Calculations on AuCu3-type YIn₃ [#221] (+0.5% biaxial strain in the (001) plane) with PET-OMat-S (machine-learned potential) yield a strain energy per atom of 0.242 meV per atom and an average in-plane stress (σxx + σyy)/2 (tensile > 0) of 0.291 GPa.
With LDA, we obtain for rhombohedral GaBAsSb [#160] (+1.6% biaxial strain in the (0001) plane) a strain energy per atom of 6.335 meV per atom and an average in-plane stress (σxx + σyy)/2 (tensile > 0) of 3.113 GPa.
Calculations on zinc telluride (ZnTe) (+2% uniaxial strain along [111]) with PET-MAD-S 1.6 (machine-learned potential) yield a strain energy per atom of 2.904 meV per atom and an axial stress under uniaxial loading (tensile positive) of 1.574 GPa.
With PBEsol+D3(BJ), we obtain for hexagonal lithium arsenide (Li₃As) [#194] (+3% uniaxial strain along [0001], other dimensions held) a strain energy per atom of 3.741 meV per atom and an axial stress under uniaxial loading (tensile positive) of 2.977 GPa.